{"formula": "Ti₃C₂Ga MAX phase", "xc": "PBEsol", "elastic stiffness c33 [GPa]": 313.4, "elastic stiffness c44 [GPa]": 128.1, "Poisson's ratio (Hill)": 0.191, "aggregate compressional wave velocity V_P [km/s]": 8.113, "transverse wave speed c_T in a polycrystalline solid [km/s]": 5.016, "θ_D^el [K]": 715.0}
{"formula": "Cs4KCuO2Se", "sg": "P4/mmm", "xc": "PBEsol", "elastic stiffness c33 [GPa]": 50.61, "elastic stiffness c44 [GPa]": 5.00, "Poisson's ratio (Hill)": 0.337, "aggregate compressional wave velocity V_P [km/s]": 2.820, "transverse wave speed c_T in a polycrystalline solid [km/s]": 1.397, "θ_D^el [K]": 145.2}
{"formula": "Ga1 Na1 Si1", "sg": "P6₃/mmc, no. 194", "xc": "PBEsol", "elastic stiffness c33 [GPa]": 35.95, "elastic stiffness c44 [GPa]": 11.48, "Poisson's ratio (Hill)": 0.220, "aggregate compressional wave velocity V_P [km/s]": 4.985, "transverse wave speed c_T in a polycrystalline solid [km/s]": 2.986, "θ_D^el [K]": 349.6}
{"formula": "MgCd2Sn", "sg": "P4/mmm", "xc": "r²SCAN", "elastic stiffness c33 [GPa]": 78.14, "elastic stiffness c44 [GPa]": 8.99, "Poisson's ratio (Hill)": 0.397, "aggregate compressional wave velocity V_P [km/s]": 3.194, "transverse wave speed c_T in a polycrystalline solid [km/s]": 1.318, "θ_D^el [K]": 157.1}